DFT results

[RPBE//r²SCAN+rVV10] AlN(0001), with three F for every four top Al atoms, etch step *AlF2 + *N + HF(g) + H2O(g) → *AlF2-F + *N-H + H2O(g) (HF splitting its H-F bond over AlF2 and N, with H2O as the proton's relay), 1.00 nm² cell (remark: not checked against measurements; a barrierless path may exist; a higher saddle may lie on the way; a lower path may exist; other bonds change too; the polar slab has an unscreened field; the saddle covers only a later part of the step): overall barrier (largest rise from any state to a later one, desorption included) = 3.33 eV
[RPBE//rev-vdW-DF2] dissociation of adsorbed cyclo[C(O)CHCHCHCHCH] into cyclo[CCHCHCHCHCH]* and O* on Rh(100): activation barrier from the adsorbed reactant = 1.56 eV